RbCeCoO4 [P21/m]
functional: r2SCAN+U
maximum spin moment within an atomic sphere: 2.69 μ_B